Simulation summary

Compound, Symmetry, System, Theory, Remark, ΔE_sub [eV]
BaNiO3, P63mc, "Ga substituting for Ni, 1 in 6", HSE06, doubtful: it includes the strain energy of another functional's geometry, 0.06
Ge2Sb4S3Te5, Cm, "P replacing S (P_S) (site 1 of 3), 1 of 9 replaced", PET-OMAD-S (machine-learned potential), doubtful: it includes the strain energy of another functional's geometry, 0.69
Rh4Ge3Si, Pm, "Al substituting for Ge (site 3 of 3), 1 in 12", PBEsol, -, -0.26
Pd4CuIn3, P4/mmm, "Cd replacing Pd (Cd_Pd) (8-fold site), 1 of 16 replaced", PBEsol, -, 1.68
Sr2Ir3AgSn4, P-4m2, "Cd replacing Ag (Cd_Ag), 1 of 4 replaced", BEEF-vdW, doubtful: it includes the strain energy of another functional's geometry, 0.27
BaCa2LaAg4, R-3m, "Sr substituting for Ba, 1 in 4", PET-OMat-S (machine-learned potential), -, -0.14
α-tungstia, P4/ncc, "Ir replacing W (Ir_W), 1 of 8 replaced", r2SCAN, -, 7.65
Ca2IrSn8, P4/mmm, "Y replacing Ca (Y_Ca), 1 of 8 replaced", LAK, doubtful: it includes the strain energy of another functional's geometry, -0.09
Cu2HgSnTe4, I-42m, "Pd substituting for Cu, 1 in 8", PET-OMat-S (machine-learned potential), -, 0.01
MgPbSSe, P-6m2, "Te replacing S (Te_S) (next to 6 Mg), 1 of 8 replaced", PBEsol, -, 1.03
NiSi (nickel monosilicide), Pmmn, "Sb replacing Si (Sb_Si), 1 of 16 replaced", LDA, doubtful: it includes the strain energy of another functional's geometry, 2.30
SiBiTe3, -, "Ge replacing Bi (Ge_Bi) in a sheet, 1 of 6 replaced", r2SCAN+rVV10, doubtful: it includes the strain energy of another functional's geometry, 1.03